Simulation summary

Cd1 Cl3 Rb1 [Pnma, No. 62]; PBE; calculated least direct gap 3.66 eV
Fe1 Li1 O4 Si1 [I-4, No. 82]; r2SCAN+U; calculated least direct gap 3.31 eV
Ag2 I4 Li1 Na1 [P2/m, No. 10]; HSE06; calculated least direct gap 1.93 eV
Cu2 Li1 Se4 Ta1 [I-42m, No. 121]; vdW-DF-cx; calculated least direct gap 1.89 eV
Bi1 Na1 O6 V2 [I4mm, No. 107]; r2SCAN; calculated least direct gap 1.35 eV
Ca5 Cl2 O8 [C2, No. 5]; r2SCAN; calculated least direct gap 3.75 eV
Cl6 Cr1 Li1 Tl2 [P-3m1, No. 164]; r2SCAN+U; calculated least direct gap 2.94 eV
FeTiRuO6 [Cmmm]; r2SCAN+U; calculated least direct gap 0.88 eV
Ca1 Cu2 Te2 [P-3m1, No. 164]; HSE06; calculated least direct gap 2.21 eV
CrI2 [I41/amd]; r2SCAN+rVV10; calculated least direct gap 0.71 eV
Th(AsO4)Cl [Cmcm]; HSE06; calculated least direct gap 5.54 eV
wurtzite LiF; PBE0; calculated least direct gap 10.72 eV; density 2.16 g/cm³; vs measured: LiF (NaCl structure, Fm-3m): band gap 13.6 eV; LiF (cubic, Fm-3m): density 2.635 g/cm³ (293 K)
As5 Cs2 K3 Zn5 [Amm2, No. 38]; HSE06; calculated least direct gap 1.17 eV
Cr2 F5 [Fmmm, No. 69]; PBE; calculated least direct gap 1.36 eV
Ca1 Cd1 Mg1 P2 [P3m1, No. 156]; HSE06; calculated least direct gap 2.05 eV; density 3.61 g/cm³; energy above competing phases -8 meV/atom
Tl2Hg3Se3S [P-1]; HSE06+D3; calculated least direct gap 1.95 eV; density 9.05 g/cm³; energy above competing phases 1 meV/atom
Ag1 Cr1 O4 Rb1 [P31c, No. 159]; HSE06; calculated least direct gap 3.57 eV
I1 La1 Se1 [R-3m, No. 166]; PBE; calculated least direct gap 2.67 eV
Ac1 Lu1 O6 W1 [P6_322, No. 182]; r2SCAN; calculated least direct gap 3.56 eV
Al1 Na1 P8 [C2, No. 5]; HSE06; calculated least direct gap 0.84 eV
Sr2PtO2 [I4/mmm]; HSE06; calculated least direct gap 1.33 eV; density 7.77 g/cm³; energy above competing phases 85 meV/atom
Br4 Cl1 Cs3 Mg1 [I4/mcm, No. 140]; HSE06; calculated least direct gap 5.51 eV
K3 O4 V1 [I-43m, No. 217]; HSE06; calculated least direct gap 5.52 eV
BAs [P63mc]; HSE06; calculated least direct gap 3.24 eV; vs measured: BAs (F-43m): smallest direct gap 4.12 eV (298 K, ellipsometry)
CuPt-ordered In0.5Ga0.5As; HSE06; calculated least direct gap 0.50 eV; vs measured: In0.5Ga0.5As (alloy, F-43m): band gap 0.81 eV
Cd1 F6 Mo1 Na1 [P312, No. 149]; r2SCAN; calculated least direct gap 1.93 eV
Ag1 Ba3 K1 Te3 [P4/mmm, No. 123]; HSE06; calculated least direct gap 1.94 eV
Cs1 O6 Sb1 Te1 [Imma, No. 74]; PBE; calculated least direct gap 0.98 eV
Cu6I5Cl [P3m1]; HSE06; calculated least direct gap 2.41 eV
Cr8 Li5 Mo3 O19 [P1, No. 1]; r2SCAN+U; calculated least direct gap 2.51 eV
F6 Mg2 Rb1 Tl1 [Fm-3m, No. 225]; r2SCAN0; calculated least direct gap 7.63 eV; density 5.66 g/cm³; energy above competing phases 3 meV/atom
MnS2 [R-3m]; HSE06; calculated least direct gap 1.36 eV